Calculated properties

formula; space group; system; theory; result; experiment
B1 Hf3 Se3; P2_1/m; -; r2SCAN meta-GGA; "crystal density 9.23 g/cm^3; decomposition energy (negative if stable) 3 meV atom⁻¹; cohesive energy per atom 6.04 eV/atom; N(E_F) 0.21 per eV per atom"; -
hexagonal close-packed Ti; -; no spin; r2SCAN meta-GGA; "crystal density 4.59 g/cm^3; cohesive energy per atom 4.67 eV/atom; N(E_F) 0.811 per eV per atom"; Ti (P63/mmc): density 4.5 g/cm³ (wire), cohesive energy 4.85 eV per atom (0 K)
Be1 Ga2 N4 Si1; I-4; -; r2SCAN meta-GGA; "crystal density 4.96 g/cm^3; decomposition energy (negative if stable) 28 meV atom⁻¹; cohesive energy per atom 5.16 eV/atom"; -
Cs4 Si1 Te4; P-43n; -; r2SCAN+rVV10; "crystal density 4.16 g/cm^3; decomposition energy (negative if stable) -10 meV atom⁻¹; cohesive energy per atom 3.04 eV/atom"; -
lead titanium oxide (Pb3TiO5); P4mm; -; r2SCAN meta-GGA; "crystal density 8.09 g/cm^3; decomposition energy (negative if stable) 107 meV atom⁻¹; cohesive energy per atom 4.90 eV/atom"; -
iron platinum selenide (Fe7PtSe16); R-3; -; r2SCAN meta-GGA; "crystal density 7.81 g/cm^3; decomposition energy (negative if stable) 92 meV atom⁻¹; cohesive energy per atom 3.53 eV/atom; N(E_F) 0.33 per eV per atom"; -
strontium indium oxide (Sr3InO); Pm-3m; -; r2SCAN+rVV10; "crystal density 4.71 g/cm^3; decomposition energy (negative if stable) -14 meV atom⁻¹; cohesive energy per atom 3.76 eV/atom; N(E_F) 0.37 per eV per atom"; -
rhodium niobium oxide (RhNbO4); I4_1md; -; r2SCAN+rVV10; "crystal density 6.45 g/cm^3; decomposition energy (negative if stable) 13 meV atom⁻¹; cohesive energy per atom 6.09 eV/atom"; -
Tb3Zn2; I4/mmm; -; r2SCAN+rVV10; "crystal density 8.34 g/cm^3; decomposition energy (negative if stable) 19 meV atom⁻¹; N(E_F) 0.80 per eV per atom"; -
Sm-Pd-In compound SmPdIn; P-62m; -; r2SCAN meta-GGA; "crystal density 9.13 g/cm^3; decomposition energy (negative if stable) -41 meV atom⁻¹; N(E_F) 0.88 per eV per atom"; -
Li-Mg-Cu-Al compound LiMgCuAl; F-43m; -; DFT (PBEsol); "crystal density 3.48 g/cm^3; decomposition energy (negative if stable) 6 meV atom⁻¹; N(E_F) 0.24 per eV per atom"; -
La-Ga-Bi compound LaGaBi2; P6/mmm; -; r2SCAN+rVV10; "crystal density 8.90 g/cm^3; decomposition energy (negative if stable) -16 meV atom⁻¹; cohesive energy per atom 3.78 eV/atom; N(E_F) 0.26 per eV per atom"; -